Computed values

formula	symmetry	theory	net magnetization [μB per atom]
Ni7MnO8	Fm-3m	r2SCAN+U	0.19
Sn2LiNa3O6	C2/m	r²SCAN	0.00